{"formula": "MoF6(ads) → MoF5(ads) + F(ads) on Mo(110) at a H precoverage of 10.7 nm⁻²", "case": "slab cell with a surface area of 1.12 nm²", "xc": "r2SCAN+rVV10//rev-vdW-DF2", "remark": "the same calculation in rev-vdW-DF2 missed its lab check on clean surfaces' barriers; a bond is so stretched that an adsorbate may be little more than its pieces; an adsorbed state may be short-lived; a ligand has nearly left the adsorbed molecule; the barrier may be too low, as DFT didn't follow the whole path; no saddle was found on the path", "maximum energy along the proposed reaction path, relative to the adsorbed reactant [eV]": 0.00}